Computed values

rev-vdW-DF2 run on CH2N(C)CH2 adsorbed on Ni-terminated δ-Ni2Si(100) (axes b < a < c) finished: shortest adsorbate-to-substrate C–Ni bond distance = 1.93 Å, shortest adsorbate-to-substrate C–Si bond distance = 1.95 Å, largest C-N bond length inside the adsorbate = 1.44 Å, d(C–H) in the adsorbate = 1.10 Å
rev-vdW-DF2 run on CH2NH2 adsorbed on Al/Ni-terminated NiAl(110) finished: shortest adsorbate-to-substrate C–Ni bond distance = 2.02 Å, shortest adsorbate-to-substrate N–Al bond distance = 2.02 Å, d(C–H) in the adsorbate = 1.10 Å, d(C–N) in the adsorbate = 1.51 Å, d(N–H) in the adsorbate = 1.03 Å